K2TiMoO6 in R3m / r2SCAN, static, by perturbation theory / static powder d_eff: 24.21 pm/V / max. static d_eff (all polarizations parallel): 32.14 pm/V
MgHg2F4 in I4mm / r2SCAN, static, by perturbation theory / static powder d_eff: 4.60 pm/V / max. static d_eff (all polarizations parallel): 4.96 pm/V
LiSi2N3 in Cmc2_1 / r2SCAN, static, by perturbation theory / static powder d_eff: 1.07 pm/V / max. static d_eff (all polarizations parallel): 1.70 pm/V
SbBO3 in R3c / r2SCAN, static, by perturbation theory / static powder d_eff: 5.08 pm/V / max. static d_eff (all polarizations parallel): 8.34 pm/V
stibiocolumbite (NbSbO4) / r2SCAN, static, by perturbation theory / static powder d_eff: 4.01 pm/V / max. static d_eff (all polarizations parallel): 6.65 pm/V
PbBrF (lead bromide fluoride) in P-6m2 / r2SCAN, static, by perturbation theory / static powder d_eff: 9.02 pm/V / max. static d_eff (all polarizations parallel): 13.08 pm/V
ZnInAlO4 in R3m / r2SCAN, static, by perturbation theory / static powder d_eff: 1.53 pm/V / max. static d_eff (all polarizations parallel): 2.22 pm/V
low-cristobalite gallium(III) phosphate / r2SCAN, static, by perturbation theory / static powder d_eff: 0.58 pm/V / max. static d_eff (all polarizations parallel): 0.79 pm/V
chalcopyrite magnesium silicon diphosphide / r2SCAN, static, by perturbation theory / static powder d_eff: 32.62 pm/V / max. static d_eff (all polarizations parallel): 44.57 pm/V
ZnMoTeO6 in P2_12_12 / r2SCAN, static, by perturbation theory / static powder d_eff: 5.07 pm/V / max. static d_eff (all polarizations parallel): 6.93 pm/V
BiTeF in P3m1 / r2SCAN, static, by perturbation theory / static powder d_eff: 94.98 pm/V / max. static d_eff (all polarizations parallel): 166.16 pm/V
BaAg2GeS4 in I-42m / r2SCAN, static, by perturbation theory / static powder d_eff: 6.49 pm/V / max. static d_eff (all polarizations parallel): 8.86 pm/V
Si2N3H (silicon nitride imide) in Cmc2_1 / r2SCAN, static, by perturbation theory / static powder d_eff: 1.25 pm/V / max. static d_eff (all polarizations parallel): 2.02 pm/V
Ga4GeS4 in Cc / r2SCAN, static, by perturbation theory / static powder d_eff: 16.19 pm/V / max. static d_eff (all polarizations parallel): 29.71 pm/V
K2SiH2F4 in Imm2 / r2SCAN, static, by perturbation theory / static powder d_eff: 0.69 pm/V / max. static d_eff (all polarizations parallel): 0.97 pm/V
Zn2SiO4 (zinc orthosilicate) in I-42d / r2SCAN, static, by perturbation theory / static powder d_eff: 0.19 pm/V / max. static d_eff (all polarizations parallel): 0.26 pm/V